Computed values

* Ga8BiAs7 (space group F-43m), (111) surface: DFT (r2SCAN) (remark: may be polar) γ_surf 0.89 J/m²
* zinc blende boron phosphide: AFQMC on cohesion (with the RPA's size correction) AFQMC cohesive energy 5.26 eV atom⁻¹, relative correlation contribution to the cohesive energy 35.3 % [measured: cohesive energy = 5.04 eV per atom (heats of formation)]
* BaSrMgTeO₆ (space group #216): DFT (r2SCAN) ρ_calc 6.05 g/cc, energy relative to the most stable decomposition products 11 meV per atom, cohesive energy of the solid 5.01 eV atom⁻¹
* Fe₃Ni₁₂Zn (space group #123): r2SCAN with spin-orbit coupling in second variation orbital magnetic moment of the most magnetic atom (r2SCAN) 0.044 μ_B